Simulation summary

Crystal	Space group	Case	Theory	Result
FeSrCO2	P4/mmm, tetragonal	+1.5% uniaxial strain along [001]	DFT-PBE	a 4.036 angstrom; unit-cell parameter c 3.703 angstrom; mass per unit volume 5.162 g cm⁻³; mean distance to the closest neighbouring atom 2.095 angstrom; d_min(Sr–first shell) 2.738 angstrom; longest Sr bond length in the first coordination shell 2.854 angstrom
NbTaK2O6	P4/mmm, tetragonal	+1.5% uniaxial strain along [100]	DFT (LDA)	energy difference ΔE with respect to the unstrained lattice 3.678 meV per atom; longitudinal stress in uniaxial tension (+) or compression (−) 6.235 GPa